crystal; space group; method; remark; energy of mixing from Li2ClI and Na2ClI in the I-42d structure [meV/atom]
NaLiClI; Cc; WC; doubtful: it includes the strain energy of another functional's geometry; -4.140